DFT results

* surface Rh(CH2CHCH2)(CO)2 splitting into Rh(CH2CHCH2)(CO) and CO, all adsorbed, on Al/Rh-terminated RhAl(110) precovered with 4.0 Al(CH3) per nm², simulation cell of 1.01 nm² in the surface plane: RPBE//rev-vdW-DF2 (remark: this method puts whole depositions too far uphill; an adsorbed state may be short-lived) reaction energy with each species adsorbed separately -1.13 eV
* Na2Si2O5 (amorphous), one He atom, lowest-energy site in one cell, centered 2.67 Å from the nearest atom of the pristine glass, shortest contact He–Na 2.67 Å: rev-vdW-DF2 on r2SCAN+rVV10 geometries (remark: not checked against measurements; a learned potential made the glass) E_sol (vs. free gas, < 0 if bound) -0.01 eV